DFT results

Zn₂SnGeO₆ (R3) by HSE06@PBE (remark: doubtful: the step to a band edge, which was taken from another method's bands, may not hold here) -> theoretical band gap 2.88 eV
SnWO5 (Pmc21) by rev-vdW-DF2 -> formation energy -1.78 eV/atom
Pt₃Cd₃Ga₂ (Pmm2) by DFT (PBE) -> density of states within about 0.2 eV of the Fermi level 0.344 states/eV per atom
Pb₄Cd₄S₇Se (Cm) by DFT-LDA (remark: doubtful: it includes the strain energy of another functional's geometry) -> formation energy -0.48 eV/atom
CaMnAsBi (I4/mmm), +3% biaxial strain in the (001) plane by DFT-LDA -> theoretical band gap 0.00 eV
CuV2S4 (Fd-3m), -3% biaxial strain in the (110) plane, other dimensions held by r2SCAN meta-GGA -> theoretical band gap 0.00 eV [lab value: unstrained CuV2S4 (spinel, Fd-3m): band gap 0 eV (a metal, no gap)]
LaLuF6 (P2/m), +1.6% uniaxial strain along [010] by SevenNet-l3i5 (machine-learned potential) -> volume 16.0 Å³/atom
wurtzite zinc selenide by GW (G₀W₀@PBEsol) -> theoretical smallest direct gap 2.366 eV [lab value: band gap 2.8 eV (wurtzite)]
TaNbP2 (Pc), -1.5% biaxial strain in the (001) plane by DFT-LDA -> volume 15.1 Å³/atom
CsLuTi₂O₆ (Amm2) by DFT (PBE) -> electron effective mass 1.37 m_e
HgGeN₂ (P3m1), on the lattice of CdGeN2 by DFT (PBEsol) -> mean distance to the nearest neighbour 1.928 Å, mean distance from the Hg site to its 4 nearest neighbours 2.214 Å
NbW3S7Se (P3m1) by GFN1-xTB (tight binding) -> lowest optical phonon at the zone centre (negative if imaginary) 13.71 cm⁻¹